Calculated properties

## Pd₃Au₃Sn₂ (#166)
PBEsol results
average volume per atom: 17.1 Å³ per atom

## ZrTi₂NiSi₄ (#6)
revPBE results
average volume per atom: 15.9 Å³ per atom